{"formula": "Sr4Al3Si", "sg": "Pmm2", "xc": "r²SCAN", "states at the Fermi level per eV per atom of its element (Sr 4d)": 0.56, "states at the Fermi level per eV per atom of its element (Al 3p)": 0.84, "states at the Fermi level per eV per atom of its element (Si 3p)": 0.30}
{"formula": "lanthanum scandium aluminum oxide La2ScAlO", "sg": "P4/mmm", "xc": "r²SCAN", "shear modulus [GPa]": 36.5, "Young's modulus [GPa]": 93.8, "Poisson ratio": 0.29, "density [g/cm³]": 5.29, "hydrostatic bulk modulus [GPa]": 71.0, "universal anisotropy index": 1.6}
{"formula": "yttrium magnesium carbide Y3Mg2C", "sg": "Cmmm", "xc": "r²SCAN", "calculated band gap [eV]": 0.0}
{"formula": "Mg2Au6Sn", "sg": "C2/m", "xc": "r²SCAN", "states at the Fermi level [per eV per atom]": 0.25}
{"formula": "YRuRh2C", "sg": "P4/mmm", "xc": "r²SCAN", "unscreened plasma energy of free electrons [eV]": 3.91, "least unscreened plasma energy over polarisations [eV]": 3.64, "lowest plasmon [eV]": 11.92, "sunlight absorbed by an opaque piece [%]": 48, "daylight through a 10 nm film [%]": 21, "width of hyperbolic range [eV]": 0.00}
{"formula": "hafnium niobium telluride Hf2NbTe", "sg": "P4/mmm", "xc": "r²SCAN", "quadrupole coupling size (Nb) [MHz]": 132, "highest NQR line (Nb) [MHz]": 21.9, "field gradient Vzz (Te) [×10²¹ V/m²]": 18.4, "field gradient's asymmetry (Te)": 0.00}
{"formula": "intermetallic SrY4Mg5", "sg": "P4/mmm", "xc": "r²SCAN", "net moment [μB per atom]": 0.0}
{"formula": "intermetallic La2AuZn16", "sg": "R3m", "xc": "r²SCAN", "electrons per atom (filled shells, La 5d)": 3.3, "band centre from the Fermi level (filled shells, La 5d) [eV]": -2.08, "electrons per atom (filled shells, La 4f)": 0.2, "band centre from the Fermi level (filled shells, La 4f) [eV]": -1.61, "electrons per atom (filled shells, Au 5d)": 9.7, "band centre from the Fermi level (filled shells, Au 5d) [eV]": -5.03}
{"formula": "orthorhombic Li3FeF6", "xc": "r2SCAN+U", "mean Bader charge (Li) [e]": 0.92, "mean Bader charge (Fe) [e]": 2.14, "mean Bader charge (F) [e]": -0.82}
{"formula": "intermetallic AgZn2GaAl", "sg": "P21/m", "xc": "r²SCAN", "states at the Fermi level per eV per atom of its element (Ag 4d)": 0.052, "states at the Fermi level per eV per atom of its element (Zn 3d)": 0.007, "states at the Fermi level per eV per atom of its element (Ga 4s)": 0.054, "states at the Fermi level per eV per atom of its element (Ga 4p)": 0.38, "states at the Fermi level per eV per atom of its element (Al 3p)": 0.27}
{"formula": "Mg(ClO4)2·2H2O", "sg": "C2/m", "xc": "r2SCAN+rVV10", "mean electron mass [electron masses]": 0.58}
{"formula": "nickel rhodium sulfide NiRh2S4", "sg": "Imma", "xc": "r²SCAN", "electrons per atom (filled shells, Ni 3d)": 8.6, "band centre from the Fermi level (filled shells, Ni 3d) [eV]": -2.58, "electrons per atom (filled shells, Rh 4d)": 7.9, "band centre from the Fermi level (filled shells, Rh 4d) [eV]": -2.99, "electrons per atom (filled shells, S 3p)": 4.4, "band centre from the Fermi level (filled shells, S 3p) [eV]": -4.58}